DFT results

Compound  Space group  System  Theory  Remark  Ionization potential [eV]
AuLaO  R-3m  (11-20)-oriented surface, 6.1 Å film  DFT (PBEsol)  -  3.6
germanium (Ge)  P4_32_12  (100)-oriented surface, 14.8 Å film, hydrogen-capped  hybrid DFT (HSE06)  -  5.2
Ba4SbTe2Br  I4/mmm  (100)-oriented surface, 13.8 Å film  HISS  -  3.7
NaRbSe  P4/nmm  (100)-oriented surface, 9.6 Å film  hybrid DFT (HSE06)  -  4.1
palladium tetrafluoride (PdF4)  -  (100) surface slab, about 12 Å thick, with Cl for the outermost F  HISS  doubtful: this k-mesh is coarse for a metal  10.1
SrCaHgAs2  Cmc21  (110) surface, 12.7 Å film  PBEsol+D3  -  2.7
Ca2CuF8  C2/m  (100) surface, 8.9 Å film  PBEsol+D3(BJ)  -  7.0
Pb2UTeO8  P2_1/c  (001)-oriented surface, 11.9 Å film  hybrid DFT (HSE06)  -  6.6
GaSe2  P-1  atomically thin sheet, 2 layers  DFT (LDA)  -  4.8
Mg2Zn2Se3Te  Cm  (010) surface, 8.3 Å film  r2SCAN+D3(BJ)  -  6.1
orthorhombic Cu2BaSe2  -  (001)-oriented surface, 10.6 Å film  HISS  -  3.7
ordered Hf0.5Ti0.5S0.5Se1.5  -  atomically thin sheet  HSE12  -  6.1